DFT results

a free-standing (001) film of 6 cation layers cut from anatase (I41/amd) TiO2, 2×2 cell, with 3 HCl taken up on each face per 57 Å² cell by PBEsol on r2SCAN+rVV10 geometries (remark: not checked against measurements; these methods wrongly put other TiO2 phases below rutile) → E − E(bulk P42/mnm rutile + free HCl) at 0 K -61.3 meV per cation, energy of the parent bulk crystal relative to bulk rutile (P42/mnm) -63.4 meV per cation